Calculated properties

formula; space group; system; functional; remark; result
Ge-doped Σ9 (114)[1-10] symmetric tilt grain boundary in bcc Mo; -; one Mo atom replaced by solute per 0.84 nm² of GB, 2.1 Å from the boundary plane; DFT-r2SCAN; this method missed its lab check; solute segregation energy, referenced to a substitutional site in bulk Mo (negative values favour segregation) -0.33 eV
gaseous BOCl2; -; name: dichlorooxoboron; ωB97M-V//ωB97X-D3(BJ); "spin-contaminated; not a one-electron transition, so may not be a spectrum's first strong band"; "O 2p AO contribution to the ionized MO (vertical ionization) 92 %; Cl 3p AO contribution to the ionized MO (vertical ionization) 7 %; r.m.s. radius of the orbital that loses an electron on vertical ionisation 1.1 Å"
the reaction 2 Al(CH3CH(CH2)CH3)3(g) + Ni(acac)2(g) → Ni(s) + 2 Al(CH3CH(CH2)CH3)2(acac)(g) + 2 CH3C(CH2)CH3(g) + H2(g); -; acac: acetylacetonate; r²SCAN+rVV10//rev-vdW-DF2; this method missed its lab check, putting depositions too far uphill; "electronic energy of reaction -3.01 eV; Gibbs free energy change at 200 °C for gaseous reactants and products each at 1 bar -4.57 eV; Gibbs free energy change at 300 °C for gaseous reactants and products each at 1 bar -4.85 eV; Gibbs free energy change at 400 °C for gaseous reactants and products each at 1 bar -5.12 eV"
process LaBr(g) + e⁻ → La(g) + Br⁺(g) + 2e⁻; -; -; B2GP-PLYP-D3(BJ)//ωB97X-D3(BJ); "not checked against measurements; includes a large, rough spin-orbit shift; a ground state's spin is unsure; spin-contaminated; an atom's spin-orbit lowering may be too small"; 0 K thermochemical limit for the reaction 16.27 eV
amorphous indium gallium zinc oxide with an atomic ratio of In:Ga:Zn = 2:1:2; -; "O atom (bonded to 1 In, 1 Ga and 1 Zn; 2.71 Å from the defect) at an O vacancy holding two H (charge +2; as one H on metal and a hydroxyl; the missing O was bonded to 2 In, 1 Ga and 1 Zn; nearest metals Zn at 1.9 Å, In at 2.2 Å, Ga at 2.4 Å, In at 2.6 Å and Zn at 3.2 Å)"; LAK on r²SCAN geometries; "such values missed their lab check; a learned potential made the glass"; C_Q(¹⁷O) 3.91 MHz
zinc-blende GaP; F-43m, cubic; Ta-on-Ga substitution (Ta_{Ga}), defect conc. 1E20/cm³, zero charge, 2 unpaired e⁻; PBEsol (partly with r²SCAN force constants) + T-matrix and Boltzmann transport; "the same calculation in r2SCAN missed its lab check; leaves out scattering by the defect's spin or reorientation; from a small supercell, whose images affect the defect strongly"; "phonon thermal conductivity at 300 K with mean free paths limited to 20 nm by boundary scattering 5.99 W/(m·K); phonon thermal conductivity at 300 K with mean free paths limited to 100 nm by boundary scattering 11.8 W/(m·K); phonon thermal conductivity at 300 K with mean free paths limited to 1000 nm by boundary scattering 20.5 W/(m·K)"
single O atom inserted into amorphous Al60Ti40; -; mean over cells, most stable site half filled in equilibrium with ideal triplet O2 gas; PBEsol on rescaled r²SCAN geometries; "not checked against measurements; a learned potential made the glass"; "log₁₀(p/bar) of the gas at 25 °C -153.9; log₁₀(p/bar) of the gas at 100 °C -121.0; log₁₀(p/bar) of the gas at 400 °C -62.9"
Heusler ScNi2In; -; r2SCAN lattice parameters and atomic positions; r²SCAN+SOC + Boltzmann transport with a constant mean free path; the same calculation in r2SCAN missed its lab check; ordinary low-field Hall coefficient RH at 295 K (negative for electrons) 1.02 ×10⁻¹⁰ m³/C